Simulation summary

| formula | symmetry | method | VBM offset between the two spin channels [eV] | conduction band edge splitting ΔE_c between spin channels [eV] |
|---|---|---|---|---|
| FrAmCl3 | I4/mcm | r2SCAN+rVV10 | 4.75 | 0.24 |
| C20H26MnN4O12S2 | P-1 | r2SCAN+rVV10 | 1.96 | 0.00 |
| RbCuRhCl6 | C2 | r2SCAN+U+rVV10 | 0.05 | 1.29 |
| Cu3(P2O7)2 | P-1 | r²SCAN | 0.03 | 0.03 |
| C14H30CoN2O16 | P-1 | r2SCAN+U+rVV10 | 0.08 | 0.03 |
| Ca3Cu3(AsO4)4 | C2 | r2SCAN+U | 0.08 | 0.00 |
| KNi3AlSi3O10(OH)2 | P1 | r2SCAN+U | 0.80 | 0.06 |
| CoPaF6 | R-3 | r2SCAN+U | 2.85 | 0.57 |
| K3Bi2PuSe6 | C2/m | r2SCAN+rVV10 | 0.92 | 0.44 |
| AgNiScF6 | P-31c | r2SCAN+U | 0.02 | 0.06 |
| Rb2KMnCl6 | P21/c | r2SCAN+U+rVV10 | 0.64 | 2.75 |
| Ba2GdNpO6 | Fm-3m | r2SCAN+U | 1.71 | 0.58 |